DFT results

Ag4Bi3SbO4S4 in I4mm | vdW-DF2 (remark: doubtful: it includes the strain energy of another functional's geometry) | enthalpy of mixing ΔH_mix from the P4/nmm end members AgBiOS and AgSbOS -5.772 meV/atom
Ag2BiSbO2S2 in Imma | OFR2 (remark: doubtful: it includes the strain energy of another functional's geometry) | enthalpy of mixing ΔH_mix from the P4/nmm end members AgBiOS and AgSbOS -12.78 meV/atom